Calculations on Pd2ThH2 [P6/mmm, No. 191] with r2SCAN+rVV10 yield a N(E) within ~0.2 eV of EF of 0.395 states/eV per atom. With PBE+D3(BJ), we obtain for SnPI [P3m1, No. 156] a N(E) within ~0.2 eV of EF of 0.200 states/eV per atom and an average Fermi velocity of 4.172 10⁵ m/s. As measured, ZrC (Fm-3m) has a shear modulus of 163.5 GPa (isotropic average), a Young's modulus of 400 GPa (B1), a C11 of 472 GPa (cubic, single crystal, 298 K) and a C12 of 98.7 GPa (rock salt, single crystal). Calculations on rocksalt zirconium carbide with PBE yield a N(E) within ~0.2 eV of EF of 0.153 states/eV per atom, an average Fermi velocity of 5.577 10⁵ m/s, a polycrystalline shear modulus in the Voigt-Reuss-Hill approximation of 162.2 GPa, a Young's modulus (Voigt–Reuss–Hill average) of 391.7 GPa, a second-order elastic constant C11 of 461.5 GPa and a second-order elastic constant C12 of 103.9 GPa. With PBEsol, we obtain for VWTa3C5 [Imm2, No. 44] (+2% biaxial strain in (001), no Poisson relaxation) a N(E) within ~0.2 eV of EF of 0.477 states/eV per atom, an energy relative to the unstrained structure of 20.37 meV/atom and an average in-plane stress (σxx + σyy)/2 (tensile > 0) of 14.96 GPa. Calculations on ZrNbN2 [P4/mmm] with PBE yield a N(E) within ~0.2 eV of EF of 0.464 states/eV per atom. With PBE, we obtain for RuTa2N3 [P-6, No. 174] a N(E) within ~0.2 eV of EF of 0.635 states/eV per atom. With PBE, we obtain for CuGaO2 [P4/mmm] a N(E) within ~0.2 eV of EF of 0.476 states/eV per atom and an average Fermi velocity of 4.082 10⁵ m/s. With PBE, we obtain for Co2LaGeSi [I4mm, No. 107] a N(E) within ~0.2 eV of EF of 0.842 states/eV per atom.